Computed values

## orthorhombic Ca3SiO in Imma, Cd_Ca (11-fold site), 16.7% Cd substitution
AM05 results
calculated occupied-unoccupied gap: 0.021 eV

## Mg4Hf2Zr2Cu3AgIn4 in Cmm2
PET-OMAD-S (machine-learned potential) results
heat of formation: -0.10 eV/atom

## tetragonal Mn4CuAl5 in P4/mmm
HSE06 results
net magnetic moment μ: 1.29 μB/atom

## trigonal Pt2AuTe3 in P-3m1, (0001) facet, thickness t = 10.2 Å
PBEsol results
surface formation energy: 0.34 J/m2

## ZrSeTe, sheet
rev-vdW-DF2 results
calculated occupied-unoccupied gap: 0.000 eV

## Hf2Ti4In2C in I4/mmm, (101) surface, 19.6 Å film
HSE06 results
remark: doubtful: it includes the strain energy of another functional's geometry
surface formation energy: 1.70 J/m2

## PdSe in P42/mmc
r2SCAN results
length of lattice vector a: 3.674 angstrom
unit-cell parameter c: 6.481 angstrom
ρ: 7.037 g/cc
avg. NN distance rNN: 2.450 angstrom
minimum nearest-neighbour distance: 2.450 angstrom
experiment: PdSe (P42/m): density 7.8 g/cm³

## WMoS2Te2 in P2/m
HSE06+D3 results
atomic volume: 21.1 Å^3/atom

## rhombohedral BiFeO3 in R3c, Zr_Fe, sublattice concentration 1/8
r2SCAN results
ΔE_sub: -4.65 eV

## rhombohedral CoCuAl3 in R3m, (11-20) facet, thickness t = 4.1 Å
r2SCAN results
E_vac − EF: 4.33 eV

## tetragonal Hg2ZnSTe2 in I-4m2, Sb_S, sublattice concentration 1/5
LDA results
remark: doubtful
M_tot per cell: 0.468 μB
maximum local spin moment: 0.132 μB

## rhombohedral PtPd3In4 in R3, Co_Pd, sublattice concentration 1/12
HSE12s results
remark: doubtful
average DOS within approximately ±0.4 eV of the Fermi level: 0.180 states/eV per atom